When Be_Zn in wurtzite ZnTe (#186) (on 1 of 18 sublattice sites) is calculated with DFT-r2SCAN, the a-axis lattice constant is 4.295 angstrom, the cell parameter along the c axis is 7.071 angstrom, the mean distance between the dopant and its 4 nearest neighbours is 2.494 angstrom and the per-atom volume change ΔV/V_0 is -1.240 %.

When KScTe4 (P4/nbm) is calculated with DFT-HSE06, the a-axis lattice constant is 6.670 angstrom, the cell parameter along the c axis is 8.718 angstrom, the calculated density is 5.091 g/cm^3, the average nearest-neighbour interatomic distance is 2.983 angstrom and the average distance between Sc and its 8 nearest neighbours is 3.072 angstrom.